formula & symmetry & case & theory & remark & result \\
\hline
SiAs & P63/mmc & (0001) surface, against: water & HSE06, as a correction to r²SCAN+rVV10 & - & IP_HSE06 5.04 eV; HSE06 electron affinity 4.09 eV \\
(2 0 1)-oriented MgNa2Br4 surface & Cmmm & - & the study of adsorption in HSE06+D4 (starting from r²SCAN+rVV10's structures) & - & ΔE_ads(CO) at the HSE06-D4 level -0.35 eV \\
NaCu7In8Te16 & I-4 & (100) surface & r2SCAN & perhaps lowered by a distortion & surface energy σ 0.43 J/m^2 \\
PuPS4 & P-1 & - & r²SCAN+rVV10 & the magnetic order is undecided & maximum local magnetic moment 4.74 Bohr magnetons; μ0M 0.40 T; energy change from FM to the most stable non-FM ordering 0.0 meV per magnetic atom \\
(1 1 1)-oriented C15 Laves phase Pd2Ba surface & Fd-3m & - & r2SCAN & - & surface energy σ 0.83 J/m^2 \\
(1 0 -1)-oriented RhMg2Si2 surface & C2/m & - & r2SCAN & - & surface energy σ 1.27 J/m^2 \\
(1 0 0)-oriented Pd5LaP2 surface & Immm & - & r2SCAN & - & surface energy σ 1.23 J/m^2 \\
Sc4Te3 & Cmmm & - & r2SCAN & - & formation energy from the elements -0.97 eV per atom \\
Al2Co5Mn & I4/mmm & - & r2SCAN & - & bulk modulus B 190 GPa \\
CsLa2CuSe4 & Cmcm & - & HSE06 & - & calculated lowest direct bandgap 1.86 eV; calculated Eg (with SOC) 1.76 eV \\
Cs2KAuGe4 & Pmmn & - & r2SCAN & - & bulk modulus B 20 GPa \\
CoY2C & Cmcm & - & r2SCAN & - & volume 18.9 Å³ per atom \\